Computed values

formula  symmetry  functional  atomic volume [Å3/atom]
CaPdO2  P4/mmm  r²SCAN+rVV10  12